compound  symmetry  case  functional  remark  result
gas-phase dissociation PCl2(OiPr) → PCl(OiPr) + Cl  -  -  PBE0-D3(BJ)//ωB97X-D3(BJ)  not checked against measurements  bond dissociation energy at 0 K 3.54 eV
gaseous AlH2F  -  10 Pa mixed with 100 Pa of N$_{2}$  unimolecular rate theory on ωB97M-V//PBE0-D3(BJ)  this method missed its lab check on main-group rates  log10 of the total one-step unimolecular decomposition rate in s⁻¹ (100 °C) -34.0; log10 of the total one-step unimolecular decomposition rate in s⁻¹ (200 °C) -24.4; log10 of the total one-step unimolecular decomposition rate in s⁻¹ (300 °C) -18.1; log10 of the total one-step unimolecular decomposition rate in s⁻¹ (400 °C) -13.8
α-quartz SiO2  P3221  vacancy of O, in its lowest form at each charge  HSE  not checked against measurements  transition level above valence band (+2/0) 2.50 eV; pressure coefficient of the transition level's height above the valence band (+2/0) -22 meV/GPa; pressure coefficient of the transition level's depth below the conduction band (+2/0) 127 meV/GPa
bare Cu(111)  -  reaction Hf(NEtMe)4 → C12H31HfN4* + H* (by C-H scission; Hf(NEtMe)4 = tetrakis(ethylmethylamido)hafnium) at a full inhibitor layer of ethanol (bound by EtOH → C2H5O* + ½ H2; 4.7 per nm²), 1.48 nm² cell, gas at 10 Pa  transition-state theory on r2SCAN+rVV10  not checked against measurements; an unconfirmed saddle; assumes that the H is carried off; the inhibitors move aside, over an unknown barrier; with estimated vibrations  log10 of the net rate per site in s⁻¹, ignoring competing reactions (150 °C) -14.1; log10 of the net rate per site in s⁻¹, ignoring competing reactions (250 °C) -12.3; log10 of the net rate per site in s⁻¹, ignoring competing reactions (350 °C) -10.9
Ru self-diffusion along the Σ13 (31-40)[0001] symmetric tilt grain boundary in hcp Ru  -  -  RPBE  the same calculation in r2SCAN missed its lab check  migration barrier of the Ru vacancy (along [0001]) 1.02 eV; migration barrier of the Ru vacancy (along [5-720]) 1.15 eV; migration barrier of the Ru self-interstitial (along [0001]) 0.53 eV
amorphous InGaZnO4  -  Ga atom (bonded to 5 O; 3.93 Å from the defect) at an O vacancy (charge 0; the missing O was bonded to 2 In and 1 Zn; nearest metals Zn at 1.7 Å, In at 1.8 Å, In at 2.2 Å, Zn at 2.7 Å and Zn at 3.1 Å)  HSE06 on r2SCAN geometries  such values missed their lab check; a learned potential made the glass  quadrupole coupling C_Q of ⁷¹Ga -16.5 MHz
4H-SiC  P6$_{3}$mc  Rh$_\text{Si}$, hexagonal Si site, spin moment 1 μB in charge state 0 and 2 μB in charge state -1  r²SCAN  from an extrapolated curve; such barriers missed their lab check, and real ones can be far lower  classical capture barrier from the configuration-coordinate curves (electron capture at charge 0) 0.21 eV; classical capture barrier from the configuration-coordinate curves (hole capture at charge -1) 2.31 eV
single gas-phase pair of neutral Ti and Tl atoms  -  lowest state found, E(AB) − E(A) − E(B)  scalar-relativistic PBE0  not checked against measurements; lacks spin-orbit coupling, which matters here  interaction energy (1 Å apart) 180.5 eV; interaction energy (1.1 Å apart) 119.1 eV; interaction energy (1.2 Å apart) 79.85 eV; interaction energy (1.3 Å apart) 53.95 eV; interaction energy (1.4 Å apart) 36.67 eV; interaction energy (1.5 Å apart) 25.00 eV
reaction of ZnCl$_{2}$ with SiH$_{4}$ to form Zn(SiH$_{3}$)Cl and HCl in the gas phase  -  -  ωB97M-V//ωB97X-D3(BJ)  -  Eckart tunneling factor at the highest transition state (100 °C) 2.5; Eckart tunneling factor at the highest transition state (200 °C) 1.7; Eckart tunneling factor at the highest transition state (300 °C) 1.4; Eckart tunneling factor at the highest transition state (400 °C) 1.3
amorphous Ga-Zn oxide (Ga:Zn = 1:1)  -  Zn atom (bonded to 4 O at 1.95 to 2.08 Å) (the higher in coupling of 2 such), defect-free, quenched sample 2  LAK on r2SCAN geometries  such values missed their lab check; a learned potential made the glass  quadrupole coupling C_Q of ⁶⁷Zn 31.5 MHz
Al  Fm-3m  in tension along [210], other stresses relaxed  r²SCAN  -  true tensile stress (at 15% tensile strain) 6.93 GPa; true tensile stress (at 17.5% tensile strain) 6.44 GPa
Si$_{46}$N$_{32}$C$_{26}$H$_{28}$ model of a-SiCN:H at 21 at% H  -  reaction Si-C + NH3 → Si-NH2 + H-C of one molecule with one Si-C bond, one bond chosen as representative, 1.9 Å long, coordination 2 N + 2 C at the attacked Si and 2 H + 2 Si at the leaving C, angles to the bond at that C 107°, 110°, 112°  transition-state theory on r2SCAN+rVV10  not checked against measurements; the glass is a bond-switching model; other bonds change too; the highest of 2 saddles; includes the molecule's move from another atom, where it may react more easily; a higher saddle may lie on the way; no tunnelling or back reaction  log10 of the prefactor in s⁻¹ (including the zero-point term, 25 °C) 14.1; log10 of the prefactor in s⁻¹ (including the zero-point term, 400 °C) 13.6; log10 of the prefactor in s⁻¹ (including the zero-point term, 900 °C) 13.4